Crystal & Space group & System & Theory & Substitution energy E$_{sub}$ [eV] \\
\hline
Al1 Co3 Ge4 Y2 & P-4m2 & In-on-Al substitution (In$_{Al}$), 1/4 substitution & DFT-PBEsol & 0.89 \\